AlPdZrLi in F-43m, zirconium-site hafnium, 1 in 8 / GW (G0W0 from r2SCAN) / theoretical largest eigenvalue gap in the neighborhood of the Fermi level 1.177 eV / theoretical E_LUMO − E_HOMO 1.177 eV
Sr2AuAl7 in P4mm, Ga substituting for Al (site 1 of 5), 1 in 28 / HISS / density of states N(E) averaged over approximately E_F ± 0.4 eV 0.235 states/eV per atom
NaHCl2 in Pnnm / PBEsol / cell volume per atom 21 Å^3/atom
Bi3Sb2Se in C2/m / optB88-vdW / density of states N(E) averaged over approximately E_F ± 0.4 eV 0.505 states/eV per atom
Rb2PdO2 in Cmc21, (010) surface, 11.2 Å film / SevenNet-0 (machine-learned potential) / surface formation energy 0.4 J/m²
Ni6Ge2Si(10-10) in P-62m, 16.7 Å film / HSE06 / density of states N(E) averaged over approximately E_F ± 0.2 eV 0.282 states/eV per atom
Mn5B2Ge in I4/mcm / PBEsol / net magnetization 1.0 μ_B/atom
InSrN(100) in P4/nmm, 9.6 Å film / PET-MAD-S 1.6 (machine-learned potential) / surface formation energy 0.9 J/m²
Li7VN4 in P42/nmc, neutral V vacancy, 48-atom cell / mBEEF / total spin magnetic moment of the cell 5 Bohr magnetons / largest single-site spin moment (m_max) 0.666 Bohr magnetons
Cu3Ag5 in P-4m2 / r²SCAN / length of lattice vector a 3.914 Å / c-axis lattice parameter 7.949 Å
PdSc3Ge3(001) in C2/m, 12.3 Å film / HISS (remark: doubtful: it includes the strain energy of another functional's geometry) / surface formation energy 1.4 J/m²
Ni2PdPt in R-3m / r²SCAN / cell volume per atom 13 Å^3/atom